First-principles data

Compound; System; Functional; Remark; Energy of the solute at its most stable segregation site minus that on a substitutional site in bulk RuAl [eV]
Cu substituting for Ru at the Σ7 (321)[-111] symmetric tilt grain boundary in CsCl-type RuAl; one solute atom per 1.00 nm²; PBEsol; not checked against measurements; -0.62